Simulation summary

r²SCAN gives the PtSi/ZnS(001) contact an interface energy of 1.03 J/m².